Calculated properties

the reaction TaH(NH3)Cp2* → Ta(NH3)Cp2* + H* on N-terminated ε-TaN(10-11) was studied in harmonic transition-state theory on optB88-vdW//rev-vdW-DF2 (remark: the same calculation in rev-vdW-DF2 missed its lab check on barriers; an adsorbate's ring lies on the surface, and has nearly left its metal; the barrier may be far too high, as the path may not begin at the reactant's lowest pose), where its log10 of the forward rate constant in s⁻¹ (200 °C) equals 6.2, its log10 of the forward rate constant in s⁻¹ (300 °C) equals 7.3 and its log10 of the forward rate constant in s⁻¹ (400 °C) equals 8.0.
A Ga atom (neighbours O at 1.86, 1.92 and 2.05 Å; H at 1.71 Å; nearest metal Ga at 2.58 Å; 1.43 Å from the defect) at an O vacancy holding one H (charge -1; as H on metal; the missing O was bonded to 2 Ga and 1 Zn; nearest metals Ga at 1.4 Å, Ga at 1.6 Å, Zn at 1.7 Å, Zn at 3.2 Å and Zn at 3.3 Å) in amorphous Ga-Zn-O with Ga:Zn = 1:5 was studied in HSE06 ΔSCF on r²SCAN geometries (remark: not checked against measurements; a learned potential made the glass; it may ionize in a larger cell; metals trap two of the electrons, and in HSE06 such forms are almost never as stable as charge +1; without the cell's charged background, about 0.2 eV higher per unit of positive charge), where its core-level Ga 2p binding-energy shift (relative to its element's mean in the defect-free film) equals -0.37 eV.